crystal  symmetry  theory  permittivity at 633 nm (ε1)  permittivity at 633 nm (ε2)
Ca2PdIn3  Pmm2  DFT (r2SCAN)  -5.9  21
Ti2Rh6B  Fm-3m  DFT (r2SCAN)  21  39